{"compound": "m-hafnium oxide", "system": "Pd_Hf defect, charge state -2", "method": "r2SCAN", "Q_Hf (Bader, single atom at r = 4.5 Å from the defect centre) [e]": 2.63}